Calculated properties

* F diffusion along the coincidence interface of Rh(111) with Si-terminated 3C-SiC(111), matched at 4:3 surface cells, rotated by 30°, SiC strained by 0.7% and 0.7%: DFT (PBEsol) (remark: the same calculation in r2SCAN missed its lab check; an idealized interface) migration barrier of the pair of substitutional F and a vacancy on Rh sites (along [-101]) 2.36 eV, migration barrier of the pair of substitutional F and a vacancy on Rh sites (along [1-21]) 2.36 eV, migration barrier of the interstitial F (along [-101]) 0.70 eV, migration barrier of the interstitial F (along [1-21]) 0.70 eV